orthorhombic perovskite CaVO3, element: O, temperature: 1200, vacancies: 2; PET-OMat, by classical dynamics; log10 of O's tracer diffusion coefficient (or its upper limit) at 1200 K with 2% of its sites empty, in dynamics under a universal potential -5.97 cm²/s; log10 of O's ionic conductivity (or its upper limit) at 1200 K with 2% of its sites empty, in dynamics under a universal potential -0.46 S/cm; activation energy of O's diffusion with 2% of its sites empty, in dynamics under a universal potential 0.34 eV